DFT results

Hf3ZrN (Cm, #8), isolated Mg impurity by LDA → heat of solution of Mg on Zr's site 0.52 eV, heat of solution of Mg on Zr's site at saturation 0.53 eV, change of volume by one atom of Mg on Zr's site -1.2 Å³